[perturbation theory for the dielectric response (r2SCAN)] δ-aluminum oxide hydroxide (Pmn21, #31): optical dielectric constant entering the Fröhlich polaron model = 3.01